Calculated properties

A Co_i center in rhombohedral AlF3 was studied in r2SCAN (remark: a lower state may be missing), where its N_unpaired (q = +2) equals 3, its N_unpaired (q = +1) equals 2, its N_unpaired (q = -1) equals 2, its N_unpaired (q = -2) equals 1, its μ_Co in the PAW sphere at defect charge state q = +2 equals 2.77 Bohr magnetons and its μ_Co in the PAW sphere at defect charge state q = +1 equals 1.92 Bohr magnetons.

Sn on S's site in wurtzite CdS (P63mc) was studied in r2SCAN+rVV10 (remark: a lower state may be missing; the spin is unsure), where its N_unpaired (q = +4) equals 0.0.

A Mg_i center in Si2CN4 (No. 41) was studied in r2SCAN (remark: a lower state may be missing), where its N_unpaired (q = +2) equals 0.0 and its N_unpaired (q = +1) equals 1.

Within r2SCAN, an As_N center in InAl7N8 (No. 8) (ordered-alloy cell, site 2a, Al coordination number 4, mean interatomic distance to these Al atoms 1.94 Å) (remark: the spin is unsure) is found to have a N_unpaired (q = +6) of 0.0, a N_unpaired (q = +1) of 1, a N_unpaired (q = 0) of 0.0 and a μ_As in the PAW sphere at defect charge state q = +1 of 0.30 Bohr magnetons.

Within r2SCAN, an Y_Ti center in cubic SrTiO3 (No. 221) is found to have a N_unpaired (q = 0) of 1 and a N_unpaired (q = -1) of 0.0.

A P_i center in rutile (TiO2) was studied in r2SCAN (remark: a lower state may be missing), where its N_unpaired (q = +5) equals 0.0 and its N_unpaired (q = +4) equals 1.

Within r2SCAN, a Ru_Nb center in B-Nb2O5 (No. 15) (remark: the spin is unsure) is found to have a N_unpaired (q = -3) of 0.0, a μ_Ru in the PAW sphere at defect charge state q = +2 of 0.55 Bohr magnetons, a μ_Ru in the PAW sphere at defect charge state q = +1 of 1.22 Bohr magnetons, a μ_Ru in the PAW sphere at defect charge state q = 0 of 1.88 Bohr magnetons, a μ_Ru in the PAW sphere at defect charge state q = -1 of 1.38 Bohr magnetons and a μ_Ru in the PAW sphere at defect charge state q = -2 of 0.82 Bohr magnetons.

Within r2SCAN, Mo on Ta's site in ferroelectric LiTaO3 (R3c) (remark: the spin is unsure) is found to have a N_unpaired (q = +1) of 0.0, a N_unpaired (q = 0) of 1, a N_unpaired (q = -1) of 2, a N_unpaired (q = -2) of 3, a μ_Mo in the PAW sphere at defect charge state q = 0 of 0.80 Bohr magnetons and a μ_Mo in the PAW sphere at defect charge state q = -1 of 1.59 Bohr magnetons.

Within r2SCAN, Ta on Al's site in Al7BN8 (Cm) (an ordered alloy, on the 4b site with 4 N neighbours at a mean 1.90 Å) (remark: the spin is unsure) is found to have a N_unpaired (q = +2) of 0.0, a N_unpaired (q = +1) of 1, a N_unpaired (q = 0) of 0.0, a N_unpaired (q = -1) of 1, a N_unpaired (q = -3) of 1 and a μ_Ta in the PAW sphere at defect charge state q = +1 of 0.47 Bohr magnetons.

Within r2SCAN, a K_i center in C (No. 227) (remark: the spin is unsure; a lower state may be missing) is found to have a N_unpaired (q = +1) of 2, a N_unpaired (q = 0) of 1, a μ_K in the PAW sphere at defect charge state q = +1 of 0.51 Bohr magnetons and a μ_K in the PAW sphere at defect charge state q = 0 of 0.28 Bohr magnetons.

Within r2SCAN, a C_i center in α-CaF2 (remark: the spin is unsure; a lower state may be missing; the guest may have taken a host atom's site) is found to have a N_unpaired (q = +4) of 0.0.

A Ni_Si center in GeSi3 (No. 115) (at the 1c lattice site of an ordered alloy, surrounded by 4 silicon atoms averaging 2.36 Å from the site) was studied in r2SCAN, where its N_unpaired (q = 0) equals 0.0, its N_unpaired (q = -1) equals 1 and its μ_Ni in the PAW sphere at defect charge state q = -1 equals 0.32 Bohr magnetons.

Interstitial Ag in alpha-Si3N4 (P31c) was studied in r2SCAN (remark: the spin is unsure; a lower state may be missing), where its N_unpaired (q = +1) equals 0.0, its N_unpaired (q = 0) equals 1, its N_unpaired (q = -1) equals 0.0, its N_unpaired (q = -3) equals 0.0 and its N_unpaired (q = -4) equals 1.

A Si_Zr center in HfZrO4 (No. 4) (ordered alloy) was studied in r2SCAN, where its N_unpaired (q = 0) equals 0.0, its N_unpaired (q = -1) equals 1, its N_unpaired (q = -2) equals 0.0 and its μ_Si in the PAW sphere at defect charge state q = -1 equals 0.35 Bohr magnetons.

A Li_C center in 4H-SiC (site 2a, first coordination shell 4 × Si, average site–Si distance 1.89 Å) was studied in r2SCAN (remark: the spin is unsure), where its N_unpaired (q = +3) equals 0.0, its N_unpaired (q = +2) equals 1, its N_unpaired (q = 0) equals 1, its N_unpaired (q = -1) equals 0.0, its μ_Li in the PAW sphere at defect charge state q = +2 equals 0.02 Bohr magnetons and its μ_Li in the PAW sphere at defect charge state q = 0 equals 0.01 Bohr magnetons.

Within r2SCAN, a Cr_i center in MgO (No. 225) (remark: a lower state may be missing) is found to have a N_unpaired (q = +3) of 3, a N_unpaired (q = +2) of 4, a N_unpaired (q = +1) of 5, a N_unpaired (q = 0) of 4, a μ_Cr in the PAW sphere at defect charge state q = +3 of 2.58 Bohr magnetons and a μ_Cr in the PAW sphere at defect charge state q = +2 of 3.20 Bohr magnetons.

A Ba_Sn center in rutile SnO2 was studied in r2SCAN (remark: the spin is unsure), where its N_unpaired (q = +2) equals 2, its N_unpaired (q = 0) equals 0.0, its N_unpaired (q = -1) equals 1, its N_unpaired (q = -2) equals 0.0, its μ_Ba in the PAW sphere at defect charge state q = +2 equals 0.08 Bohr magnetons and its μ_Ba in the PAW sphere at defect charge state q = -1 equals 0.10 Bohr magnetons.

Within r2SCAN, Mn on Y's site in YAl3N4 (Cm) (an ordered alloy) is found to have a N_unpaired (q = +2) of 2, a N_unpaired (q = +1) of 3, a N_unpaired (q = 0) of 4, a N_unpaired (q = -1) of 5, a μ_Mn in the PAW sphere at defect charge state q = +2 of 1.97 Bohr magnetons and a μ_Mn in the PAW sphere at defect charge state q = +1 of 2.82 Bohr magnetons.

A C_i center in trigonal Te (No. 152) was studied in r2SCAN+rVV10 (remark: the spin is unsure; a lower state may be missing), where its N_unpaired (q = +2) equals 0.0, its N_unpaired (q = +1) equals 1, its N_unpaired (q = 0) equals 0.0, its N_unpaired (q = -1) equals 1, its N_unpaired (q = -2) equals 0.0 and its μ_C in the PAW sphere at defect charge state q = +1 equals 0.04 Bohr magnetons.

A Hf_Al center in wurtzite AlN (No. 186) was studied in r2SCAN, where its N_unpaired (q = +1) equals 0.0 and its N_unpaired (q = 0) equals 1.

A Si_O center in wurtzite BeO was studied in r2SCAN (remark: the spin is unsure), where its N_unpaired (q = -2) equals 0.0.

Within r2SCAN, an Y_Zr center in orthorhombic PbZrO3 is found to have a N_unpaired (q = 0) of 1 and a N_unpaired (q = -1) of 0.0.

Vanadium at the Zr position in ferroelectric orthorhombic ZrO2 was studied in r2SCAN, where its N_unpaired (q = +1) equals 0.0, its N_unpaired (q = 0) equals 1, its N_unpaired (q = -1) equals 2, its N_unpaired (q = -2) equals 3, its μ_V in the PAW sphere at defect charge state q = 0 equals 1.00 Bohr magnetons and its μ_V in the PAW sphere at defect charge state q = -1 equals 1.84 Bohr magnetons.

A Ti_i center in molybdenite (MoS2) (No. 194) was studied in r2SCAN+rVV10 (remark: the spin is unsure; a lower state may be missing), where its N_unpaired (q = +3) equals 1, its N_unpaired (q = +2) equals 2, its N_unpaired (q = +1) equals 3, its μ_Ti in the PAW sphere at defect charge state q = +3 equals 0.86 Bohr magnetons, its μ_Ti in the PAW sphere at defect charge state q = +2 equals 1.41 Bohr magnetons and its μ_Ti in the PAW sphere at defect charge state q = +1 equals 1.64 Bohr magnetons.